Simulation summary

We ran HSE06 hybrid DFT on Se incorporated on the O sublattice in monoclinic gallium(III) oxide (at the O site with 3 Ga neighbors (average distance 1.91 Å), spin moment 0 μB in the +2 charge state and 1 μB in the +1 charge state) (remark: a lower electronic state was found; one charge is never the lowest (negative U); one vibration describes it poorly; from an extrapolated curve; such values missed their lab check) and found that its mean number of phonons emitted (Huang–Rhys factor) on relaxing in charge state +1 from the charge +2 geometry is 62.
When the band of the Si-O stretch of O bonded to Hf and Si (mixed with the Si-O stretch of OH bonded to Si; antisymmetric Hf-O stretch of O bonded to Hf and Si; the lower in wavenumber of 2 such; one mode per cell) at the reacting site after the step O-H* + O-HfBr3* → (O)2HfBr2* + HBr (earlier: HfBr4 binds at O-H and loses Br as HBr) on amorphous SiO2 with 4.1 OH per nm² (1.5 nm² cell) is calculated with rev-vdW-DF2 (remark: one small patch, and a learned potential made the glass; the product may have lower forms), the average bond length for the stretching mode is 1.628 Å.
We ran HSE06 hybrid DFT on a defect pair of O at a substitutional site and Sn at a substitutional site in carbon (C) (space group Fd-3m) (charge -1, spin 1/2, about C1 symmetry, nucleus: Sn with 1 O at 1.84 Å and 7 C at 1.92 to 2.56 Å, part of the defect, 2.52 Å from the atom with the most spin) and found that its N↑ − N↓ in the atom's Voronoi cell is 0.005 electrons, its N<sub>s</sub>↑ − N<sub>s</sub>↓ in the atom's PAW sphere is -0.004 electrons, its N<sub>p</sub>↑ − N<sub>p</sub>↓ in the atom's PAW sphere is -0.007 electrons, its integrated d spin density inside the atomic PAW sphere is 0.017 electrons and its f-orbital spin population in the atom's PAW sphere is 0.003 electrons.
We ran CCSD(T)//ωB97X-D3(BJ) on the vapor-phase conversion of AlHF<sub>2</sub> and BH<sub>3</sub> into AlH<sub>2</sub>F and BH<sub>2</sub>F by exchange of ligands (remark: not checked against measurements) and found that its enthalpy of reaction at 298 K is 41.2 kJ mol⁻¹.
We ran r2SCAN on r2SCAN+rVV10 geometries on an N atom (in a molecule with no bond to the surface; bonded to 2 C and Ta; N-C 1.45 to 1.46 Å, N-Ta 1.98 Å) of intact adsorbed Ta(NMe2)5 on β-Si<sub>3</sub>N<sub>4</sub>(0001) surface with 6.0 NH<sub>2</sub> and 6.0 NH groups per nm² (0.67 nm⁻² coverage) and found that its net Bader charge of the nitrogen atom in the ground state is -1.28 e, its QTAIM charge of N in the presence of the core hole, including the hole's charge is -1.19 e and its ΔN<sub>Bader</sub> of the adsorbate (core-hole state minus ground state, overestimates charge transfer) is 0.06.
When the aqueous-phase conversion of [Ru(C<sub>2</sub>H<sub>4</sub>NO<sub>2</sub>)(H<sub>2</sub>O)<sub>4</sub>]⁺ to [Ru(C<sub>2</sub>H<sub>4</sub>NO<sub>2</sub>)(OH)(H<sub>2</sub>O)<sub>3</sub>] with release of H⁺ (ligand, in any protonation state: glycinate) is calculated with r2SCAN-D4/SMD//B3LYP-D4 with 12 explicit outer waters (remark: the same calculation in ωB97M-V/SMD missed its lab check; the method's mean absolute error on like measurements is 2.6 log units), the negative base-10 logarithm of the acid dissociation constant at 25 °C is 6.6.
When the gas-phase reaction Mo(cyclo[CH2CHCHCHCHCHCH])(CO)2 + Si(OH)3(Si(OH)3) → Mo(cyclo[CH2CHCHCHCHCHCH])(Si(OH)3)2(CO)2 (second reactant: a molecular model of an oxygen vacancy, which is an Si-Si bond; surface modeled: silica) is calculated with r2SCAN-D4//ωB97X-D3(BJ) (remark: not checked against measurements), the enthalpy of reaction at 298 K is -154.4 kJ mol⁻¹.
We ran HISS on Cr on La's site in hexagonal La2O3 (space group P-3m1) (net spin 1 μB at charge +4 and 0 μB at charge +3) (remark: an unsure charge correction; such values missed their lab check) and found that its vertical photoluminescence energy for electron capture at charge +4 is 3.80 eV.
We ran PBEsol on HSE06+D3(BJ) geometries on interstitial H (charge +1; 6.7 Å into the amorphous HfO2 from the interface; nearest its centre are H at 0.0 Å, O at 1.0 Å and O at 1.7 Å) in a stack of a-HfO<sub>2</sub>/1L-WSe<sub>2</sub> heterostructure (remark: atoms' shifts narrowly missed their lab check; one small model of the interface; includes a wider rearrangement of the stack) and found that its defect-induced ΔE<sub>B</sub>(O 1s) (initial state, one atom 2.9 Å from the defect center, lower of 2 distinct values there) is -0.08 eV, its defect-induced chemical shift of the oxygen 1s binding energy (initial state, one atom, higher-valued of 2 environments at 2.9 Å from the defect centre) is 0.37 eV, its defect-induced initial-state O 1s core-level shift for one atom 3.0 Å from the defect center is 0.24 eV, its defect-induced initial-state Hf 4f core-level shift for one atom 3.0 Å from the defect center is 0.19 eV, its defect-induced ΔE<sub>B</sub>(O 1s) (initial state, one atom 3.1 Å from the defect center, lower of 2 distinct values there) is 0.08 eV and its defect-induced chemical shift of the oxygen 1s binding energy (initial state, one atom, higher-valued of 2 environments at 3.1 Å from the defect centre) is 0.25 eV.
We ran r2SCAN meta-GGA on an O atom (neighbours Ga at 1.83 Å (which has 4 O), Ga at 1.86 Å (3 O), Zn at 2.09 Å (5 O); 3.73 Å from the defect) at an O vacancy holding one H (charge 0; as H on metal; the missing O was bonded to 2 Ga and 1 Zn; nearest metals Ga at 1.8 Å, Ga at 2.0 Å, Zn at 2.4 Å, Ga at 3.6 Å and Ga at 3.6 Å) in amorphous Ga-Zn oxide (Ga:Zn = 2:1) (remark: a learned potential made the glass; it may ionize in a larger cell; this form is never the stable one in HSE06) and found that its N<sub>s</sub>↑ − N<sub>s</sub>↓ in the atom's PAW sphere is 0.009 electrons and its n<sub>p</sub>↑ − n<sub>p</sub>↓ within the atomic PAW sphere is 0.055 electrons.
When the Ag_Ni defect 1.6 Å beneath the Ni/Si-terminated (010) surface of NiSi (axis convention b < a < c) is calculated with rev-vdW-DF2 (remark: this method missed its lab check on pure metals; metastable, as the impurity lies lower away from the site), the formation energy of substitutional Ag on the Ni site, referenced to solid Ag and ferromagnetic solid Ni is 2.20 eV and the segregation energy relative to the equivalent site 5.0 Å below the surface (negative if this site is favored) is -0.11 eV.
When the aqueous cleavage of the Hf-O bond of Hf(OH)<sub>3</sub>-OZr(OH)<sub>3</sub> (a cluster model of doped or mixed HfO<sub>2</sub>) by HF (3 added explicit waters, c(etchant) = 1 mol/L, via initial addition of the new group to the metal) is calculated with PBE0-D3(BJ)/SMD//B3LYP-D4 (remark: this method missed its lab check; includes the metal's uptake of water; the metal may hold too few waters; forms with a further bridge, which can be much lower, were left out), the relative free energy of TS2 at 25 °C (Hf-O cleavage, separated reactants taken as zero) is -60.6 kJ mol⁻¹ and the relative free energy of the product complex (PC) at 25 °C, with the sum of the isolated reactants set to zero is -80.7 kJ mol⁻¹.